Computed values

Within GGA-PBE, GaScO3 (R3c) is found to have a calculated smallest valence-to-conduction band gap at the same k-point of 3.690 eV.
ordered Ti0.5Hf0.5O2 (Cmmm) was studied in GGA-PBE, where its conduction-band effective mass equals 0.96 m₀.